an optimally tuned hybrid with spin-orbit coupling gives Cs2TlYI6 (Fm-3m) a computed band gap of 4.71 eV.